Computed values

magnesia, B–B complex (B_Mg–B_Mg), charge +2, atom: O with 1 B at 1.38 Å and 3 Mg at 2.07 to 2.15 Å, 1.4 Å from the defect by DFT-r2SCAN => ground-state Bader charge of O -1.64 e, Δq_Bader(O) relative to the pristine bulk 0.03 e
monoclinic HfO2 (P21/c), Ba on Hf's site next to S on O's site, charge +2, on the O site with 3 Hf at 2.04 to 2.14 Å by DFT-r2SCAN => QTAIM charge of a single O atom 3.3 Å away from the defect centre -1.34 e, QTAIM charge of a single O atom 3.4 Å away from the defect centre -1.32 e, QTAIM charge of a single Hf atom 3.6 Å away from the defect centre 2.59 e, QTAIM charge of a single Hf atom 3.7 Å away from the defect centre 2.59 e, QTAIM charge of a single O atom 3.8 Å away from the defect centre -1.32 e, mean Bader charge on 2 O atoms at 4.1 Å from the defect centre -1.26 e